Calculated properties

According to HSE06 on r²SCAN geometries, an O atom (bonded to 2 In and 2 Zn; 3.31 Å from the defect) at an O vacancy holding one H (charge +1; as H on metal; the missing O was bonded to 2 In and 2 Zn; nearest metals Zn at 2.0 Å, In at 2.1 Å, In at 2.4 Å, Zn at 2.5 Å and Zn at 3.5 Å) in amorphous oxide with a metal composition of In:Ga:Zn = 2:1:3 (remark: such values missed their lab check; a learned potential made the glass) has an electric quadrupole coupling constant C_Q of the O-17 nucleus of 3.52 MHz.
At the HSE06 on r²SCAN geometries level, an O atom (bonded to 4 In; 2.81 Å from the defect) at an O vacancy holding one H (charge +1; as H on metal; the missing O was bonded to 2 In and 1 Ga; nearest metals In at 1.8 Å, In at 2.2 Å, Ga at 2.8 Å, In at 3.2 Å and In at 3.6 Å) in amorphous oxide with a metal composition of In:Ga:Zn = 10:1:1 (remark: such values missed their lab check; a learned potential made the glass) shows an electric quadrupole coupling constant C_Q of the O-17 nucleus of 3.06 MHz.
At the LAK on r²SCAN geometries level, an O atom (of a hydroxyl; neighbours Ga at 1.87 Å (which has 4 O), Zn at 2.28 Å (3 O), In at 2.41 Å (6 O); H at 0.973 Å; 0.97 Å from the defect) at interstitial H (charge -1; as a hydroxyl; nearest metals Zn at 2.2 Å, Ga at 2.2 Å, In at 2.7 Å, Zn at 2.8 Å and Ga at 3.1 Å) in amorphous In-Ga-Zn oxide (In:Ga:Zn = 1:2:1) (remark: such values missed their lab check; a learned potential made the glass; metals trap two of the electrons, and in HSE06 such forms are almost never as stable as charge +1; the sign means little, as η is near 1) shows an electric quadrupole coupling constant C_Q of the O-17 nucleus of 6.06 MHz and an asymmetry parameter η of the electric field gradient tensor of 0.94.
At the r2SCAN level, an O atom (bonded to 2 Ga and 1 Zn; 3.56 Å from the defect) at interstitial H (charge -1; as H on metal; nearest metals In at 1.8 Å, In at 1.9 Å, In at 3.1 Å, In at 3.3 Å and Ga at 3.4 Å) in amorphous In-Ga-Zn oxide (In:Ga:Zn = 3:1:1) (remark: such values missed their lab check; a learned potential made the glass; usually not the lowest form at this charge) shows an electric quadrupole coupling constant C_Q of the O-17 nucleus of 6.13 MHz and an asymmetry parameter η of the electric field gradient tensor of 0.46.
According to r2SCAN, an O atom (bonded to 1 In, 1 Ga and 1 Zn at 1.86 to 2.13 Å) in amorphous oxide with a metal composition of In:Ga:Zn = 2:3:1 (defect-free, melt-quenched sample 6) (remark: such values missed their lab check; a learned potential made the glass) has an electric quadrupole coupling constant C_Q of the O-17 nucleus of -1.94 MHz and an asymmetry parameter η of the electric field gradient tensor of 0.51.
According to LAK on r²SCAN geometries, an O atom (bonded to 1 Ga and 3 Zn; 2.97 Å from the defect) at an O vacancy (charge +2; the missing O was bonded to 2 Ga and 2 Zn; nearest metals Zn at 2.1 Å, Ga at 2.2 Å, Ga at 2.5 Å, Zn at 2.6 Å and Zn at 3.1 Å) in amorphous Ga-Zn oxide (Ga:Zn = 1:2) (remark: such values missed their lab check; a learned potential made the glass; includes a lasting rearrangement of the glass; the sign means little, as η is near 1) has an electric quadrupole coupling constant C_Q of the O-17 nucleus of -3.62 MHz.
At the HSE06 on r²SCAN geometries level, an O atom (bonded to 2 In and 2 Zn; 3.63 Å from the defect) at interstitial H (charge +1; as a hydroxyl; nearest metals Zn at 2.5 Å, In at 2.6 Å, In at 2.7 Å, In at 3.1 Å and Zn at 3.1 Å) in In-Zn-O in the amorphous phase (In:Zn at. ratio 2:1) (remark: such values missed their lab check; a learned potential made the glass; includes a lasting rearrangement of the glass; the sign means little, as η is near 1) shows an electric quadrupole coupling constant C_Q of the O-17 nucleus of 2.26 MHz.
At the r2SCAN level, an O atom (bonded to 3 Ga; 2.65 Å from the defect) at an O vacancy holding one H (charge -1; as H on metal; the missing O was bonded to 1 In, 1 Ga and 2 Zn; nearest metals Zn at 1.9 Å, Zn at 2.0 Å, Ga at 2.0 Å, In at 2.2 Å and Zn at 2.8 Å) in amorphous oxide with a metal composition of In:Ga:Zn = 1:3:6 (remark: such values missed their lab check; a learned potential made the glass; it may ionize in a larger cell; metals trap two of the electrons, and in HSE06 such forms are almost never as stable as charge +1) shows an electric quadrupole coupling constant C_Q of the O-17 nucleus of 4.77 MHz and an asymmetry parameter η of the electric field gradient tensor of 0.70.
According to r2SCAN, an O atom (neighbours Ga at 1.85 Å (which has 4 O), Zn at 1.87 Å (3 O), Zn at 1.96 Å (4 O); 2.86 Å from the defect) at an O vacancy holding one H (charge +1; as H on metal; the missing O was bonded to 2 Ga and 1 Zn; nearest metals Ga at 2.1 Å, Zn at 2.4 Å, Ga at 2.5 Å, Ga at 2.6 Å and Zn at 3.2 Å) in Ga-Zn-O in the amorphous phase (Ga:Zn at. ratio 2:1) (remark: such values missed their lab check; a learned potential made the glass) has an electric quadrupole coupling constant C_Q of the O-17 nucleus of 5.96 MHz and an asymmetry parameter η of the electric field gradient tensor of 0.36.
According to HSE06 on r²SCAN geometries, an O atom (bonded to 3 Ga; 3.82 Å from the defect) at interstitial H (charge -1; as H on metal; nearest metals Zn at 1.6 Å, Ga at 1.7 Å, Ga at 3.0 Å, Ga at 3.1 Å and Ga at 3.6 Å) in Ga-Zn-O in the amorphous phase (Ga:Zn at. ratio 5:1) (remark: such values missed their lab check; a learned potential made the glass; usually not the lowest form at this charge) has an electric quadrupole coupling constant C_Q of the O-17 nucleus of 5.87 MHz.
At the r2SCAN level, an O atom (bonded to 1 In and 2 Ga at 1.87 to 2.13 Å) in amorphous In-Ga oxide (In:Ga = 1:2) (defect-free, quenched sample 5) (remark: such values missed their lab check; a learned potential made the glass) shows an electric quadrupole coupling constant C_Q of the O-17 nucleus of 5.19 MHz and an asymmetry parameter η of the electric field gradient tensor of 0.38.
At the HSE06 on r²SCAN geometries level, an O atom (bonded to 3 In and 1 Ga at 1.87 to 2.39 Å) in amorphous In-Ga oxide (In:Ga = 2:1) (defect-free, quenched sample 5) (remark: such values missed their lab check; a learned potential made the glass) shows an electric quadrupole coupling constant C_Q of the O-17 nucleus of 2.32 MHz.
At the r2SCAN level, an O atom (bonded to 1 In and 2 Ga at 1.82 to 2.08 Å) (the higher in coupling of 2 such) in In-Ga-O in the amorphous phase (In:Ga at. ratio 1:5) (defect-free, melt-quenched sample 5) (remark: such values missed their lab check; a learned potential made the glass) shows an electric quadrupole coupling constant C_Q of the O-17 nucleus of 5.28 MHz and an asymmetry parameter η of the electric field gradient tensor of 0.56.
At the LAK on r²SCAN geometries level, an O atom (bonded to 3 In and 1 Zn; 3.13 Å from the defect) at an O vacancy holding two H (charge +2; as one H on metal and a hydroxyl; the missing O was bonded to 3 In; nearest metals In at 1.9 Å, In at 2.2 Å, In at 2.7 Å, In at 3.1 Å and In at 3.3 Å) in In-Zn-O in the amorphous phase (In:Zn at. ratio 5:1) (remark: such values missed their lab check; a learned potential made the glass) shows an electric quadrupole coupling constant C_Q of the O-17 nucleus of -2.65 MHz.
According to LAK on r²SCAN geometries, an O atom (bonded to 2 In and 2 Zn; 3.43 Å from the defect) at an O vacancy holding one H (charge +1; as H on metal; the missing O was bonded to 5 Zn; nearest metals Zn at 1.9 Å, Zn at 2.0 Å, Zn at 2.1 Å, Zn at 2.4 Å and Zn at 2.5 Å) in amorphous In-Zn oxide (In:Zn = 1:2) (remark: such values missed their lab check; a learned potential made the glass) has an electric quadrupole coupling constant C_Q of the O-17 nucleus of -2.12 MHz.
According to HSE06 on r²SCAN geometries, an O atom (bonded to 1 In, 1 Ga and 2 Zn; 3.95 Å from the defect) at interstitial H (charge -1; as a hydroxyl; nearest metals Zn at 2.3 Å, Zn at 2.5 Å, Zn at 2.5 Å, Zn at 2.6 Å and Zn at 2.9 Å) in amorphous oxide with a metal composition of In:Ga:Zn = 1:1:4 (remark: such values missed their lab check; a learned potential made the glass; metals trap two of the electrons, and in HSE06 such forms are almost never as stable as charge +1; includes a lasting rearrangement of the glass) has an electric quadrupole coupling constant C_Q of the O-17 nucleus of 2.10 MHz.
At the r2SCAN level, an O atom (bonded to 1 In, 1 Ga and 2 Zn; 3.43 Å from the defect) at interstitial H (charge +1; as a hydroxyl; nearest metals Ga at 2.4 Å, In at 2.6 Å, Zn at 2.7 Å, Ga at 2.9 Å and Zn at 3.4 Å) in amorphous InGaZnO₄ with a low mass density of 5.24 g cm⁻³ (remark: such values missed their lab check; a learned potential made the glass) shows an electric quadrupole coupling constant C_Q of the O-17 nucleus of -3.37 MHz and an asymmetry parameter η of the electric field gradient tensor of 0.69.
According to HSE06 on r²SCAN geometries, an O atom (bonded to 2 In and 2 Zn; to 3 In and 1 Zn without the defect; 3.28 Å from the defect) at an O vacancy (charge 0; the missing O was bonded to 1 In and 3 Zn; nearest metals Zn at 1.6 Å, Zn at 1.8 Å, Zn at 1.8 Å, In at 2.6 Å and Zn at 3.1 Å) in amorphous In-Zn oxide (In:Zn = 1:3) (remark: such values missed their lab check; a learned potential made the glass; the sign means little, as η is near 1) has an electric quadrupole coupling constant C_Q of the O-17 nucleus of -2.83 MHz.
At the LAK on r²SCAN geometries level, an O atom (bonded to 1 Ga and 2 Zn; to 1 Ga and 3 Zn without the defect; 2.98 Å from the defect) at an O vacancy (charge +2; the missing O was bonded to 1 Ga and 2 Zn; nearest metals Ga at 2.3 Å, Zn at 2.4 Å, Zn at 2.9 Å, Ga at 2.9 Å and Ga at 3.1 Å) in Ga-Zn-O in the amorphous phase (Ga:Zn at. ratio 1:1) (remark: such values missed their lab check; a learned potential made the glass; the sign means little, as η is near 1) shows an electric quadrupole coupling constant C_Q of the O-17 nucleus of 3.43 MHz.
At the LAK on r²SCAN geometries level, an O atom (bonded to 2 In and 1 Ga; to 2 In and 2 Ga without the defect; 2.76 Å from the defect) at an O vacancy (charge 0; the missing O was bonded to 3 In and 1 Ga; nearest metals In at 1.6 Å, In at 2.0 Å, Ga at 2.4 Å, In at 2.4 Å and In at 3.7 Å) in amorphous In-Ga oxide (In:Ga = 1:1) (remark: such values missed their lab check; a learned potential made the glass) shows an electric quadrupole coupling constant C_Q of the O-17 nucleus of 5.14 MHz.
According to r2SCAN, an O atom (bonded to 4 Zn; 3.77 Å from the defect) at an O vacancy (charge +2; the missing O was bonded to 4 Zn; nearest metals Zn at 2.0 Å, Zn at 2.2 Å, Zn at 2.6 Å, Zn at 2.9 Å and Zn at 3.3 Å) in Ga-Zn-O in the amorphous phase (Ga:Zn at. ratio 1:5) (remark: such values missed their lab check; a learned potential made the glass; the sign means little, as η is near 1) has an electric quadrupole coupling constant C_Q of the O-17 nucleus of -1.47 MHz and an asymmetry parameter η of the electric field gradient tensor of 0.99.
According to r2SCAN, an O atom (bonded to 2 In and 2 Ga; 3.91 Å from the defect) at an O vacancy with one H 2.1 Å away (charge -1; as H on metal; the missing O was bonded to 1 In, 1 Ga and 1 Zn; the metals nearest to the vacant site are Zn at 1.5 Å, Ga at 1.6 Å, In at 2.4 Å, Ga at 3.1 Å and Zn at 3.3 Å) in amorphous oxide with a metal composition of In:Ga:Zn = 1:3:2 (remark: such values missed their lab check; a learned potential made the glass; the structure isn't a minimum in HSE06; metals trap two of the electrons, and in HSE06 such forms are almost never as stable as charge +1) has an electric quadrupole coupling constant C_Q of the O-17 nucleus of 3.69 MHz and an asymmetry parameter η of the electric field gradient tensor of 0.79.
According to HSE06 on r²SCAN geometries, an O atom (bonded to 1 In, 1 Ga and 1 Zn at 1.81 to 2.05 Å) in amorphous In-Ga-Zn oxide (In:Ga:Zn = 2:1:1) (defect-free, quenched sample 8) (remark: such values missed their lab check; a learned potential made the glass) has an electric quadrupole coupling constant C_Q of the O-17 nucleus of 4.69 MHz.
According to HSE06 on r²SCAN geometries, an O atom (bonded to 2 In and 2 Ga at 1.92 to 2.30 Å) in amorphous oxide with a metal composition of In:Ga:Zn = 3:2:1 (defect-free, melt-quenched sample 5) (remark: such values missed their lab check; a learned potential made the glass) has an electric quadrupole coupling constant C_Q of the O-17 nucleus of -1.41 MHz.
According to r2SCAN, an O atom (bonded to 2 In and 1 Zn; 3.16 Å from the defect) at an O vacancy (charge +2; the missing O was bonded to 1 In, 1 Ga and 1 Zn; nearest metals In at 2.3 Å, Zn at 2.7 Å, Zn at 2.7 Å, Ga at 3.2 Å and Ga at 3.4 Å) in amorphous oxide with a metal composition of In:Ga:Zn = 4:2:3 (remark: such values missed their lab check; a learned potential made the glass; includes a lasting rearrangement of the glass) has an electric quadrupole coupling constant C_Q of the O-17 nucleus of -3.21 MHz and an asymmetry parameter η of the electric field gradient tensor of 0.71.
At the r2SCAN level, an O atom (bonded to 4 Zn at 1.90 to 1.97 Å) in In-Zn-O in the amorphous phase (In:Zn at. ratio 1:5) (defect-free, melt-quenched sample 5) (remark: such values missed their lab check; a learned potential made the glass) shows an electric quadrupole coupling constant C_Q of the O-17 nucleus of 1.54 MHz and an asymmetry parameter η of the electric field gradient tensor of 0.54.
At the LAK on r²SCAN geometries level, an O atom (bonded to 2 Ga and 1 Zn; 3.90 Å from the defect) at an O vacancy holding one H (charge -1; as H on metal; the missing O was bonded to 1 In, 1 Ga and 1 Zn; nearest metals Ga at 1.7 Å, In at 2.0 Å, Zn at 2.2 Å, Ga at 3.2 Å and Ga at 3.7 Å) in amorphous oxide with a metal composition of In:Ga:Zn = 1:4:1 (remark: such values missed their lab check; a learned potential made the glass; metals trap two of the electrons, and in HSE06 such forms are almost never as stable as charge +1) shows an electric quadrupole coupling constant C_Q of the O-17 nucleus of 5.89 MHz.
At the HSE06 on r²SCAN geometries level, an O atom (bonded to 4 In at 2.10 to 2.24 Å) in amorphous In₂O₃ (a-In₂O₃) (defect-free, melt-quenched sample 7) (remark: such values missed their lab check; a learned potential made the glass) shows an electric quadrupole coupling constant C_Q of the O-17 nucleus of 2.45 MHz.
At the LAK on r²SCAN geometries level, an O atom (bonded to 3 Ga; 3.34 Å from the defect) at interstitial H (charge +1; as a hydroxyl; nearest metals Ga at 2.3 Å, Ga at 2.4 Å, Ga at 2.7 Å, Ga at 2.7 Å and Ga at 3.0 Å) in amorphous Ga₂O₃ (a-Ga₂O₃) (remark: such values missed their lab check; a learned potential made the glass) shows an electric quadrupole coupling constant C_Q of the O-17 nucleus of 5.23 MHz.
According to r2SCAN, an O atom (bonded to 4 In; to 3 In without the defect; 3.91 Å from the defect) at an O vacancy (charge +2; the missing O was bonded to 3 In and 1 Ga; nearest metals Ga at 2.3 Å, In at 2.6 Å, In at 2.6 Å, In at 2.6 Å and Zn at 2.7 Å) in amorphous oxide with a metal composition of In:Ga:Zn = 4:1:1 (remark: such values missed their lab check; a learned potential made the glass; the sign means little, as η is near 1) has an electric quadrupole coupling constant C_Q of the O-17 nucleus of -2.95 MHz and an asymmetry parameter η of the electric field gradient tensor of 0.92.